Calculated properties

| crystal | space group | system | measured | functional | remark | calculated lowest direct bandgap [eV] |
|---|---|---|---|---|---|---|
| pyrochlore lutetium titanate | Fd-3m, cubic | - | - | DD-RSH-CAM | - | 5.530 |
| CuAlCOCl4 | P-1 | - | - | HSE06+D3(BJ) | doubtful: the cell may not be fully relaxed | 5.536 |
| yttrium pyrogermanate | C2/m, monoclinic | +2% biaxial strain parallel to (001), zero out-of-plane strain | - | GW (G0W0 from r²SCAN) | - | 6.238 |
| sodium peroxide | P-62m, hexagonal | - | - | BEEF-vdW | - | 2.296 |
| Sc2CuAgSn2S6 | Cm, monoclinic | +1% uniaxial strain parallel to [100] | - | r²SCAN | - | 1.518 |
| Be2Sn2P3As | C2, monoclinic | - | - | HSE06 | - | 1.599 |
| fluorine | Cmce, orthorhombic | at p = 3 GPa | - | LDA | - | 2.540 |
| SrTiO3 | P21/m | - | SrTiO3 (cubic perovskite, Pm-3m): smallest direct gap = 3.75 eV | HSE06 | - | 5.938 |